Calculated properties

We ran r2SCAN on the AlF7Mg2(01-1) surface (P-1) and found that its surface energy is 0.6 J/m². We ran r2SCAN+U on Ag2CuO4 (P21/c) and found that its lowest optical vibration at Γ is 83 cm⁻¹. We ran r2SCAN on GaIn2Mg5 (I4/mcm) and found that its volume is 22 Å³ per atom. We ran r2SCAN on Ir2Ru2Sb12Yb (C2/m) and found that its density is 9.05 g/cm³, its energy above competing phases is 2 meV/atom, its cohesive energy is 3.92 eV/atom and its states at Fermi level is 0.01 per eV per atom.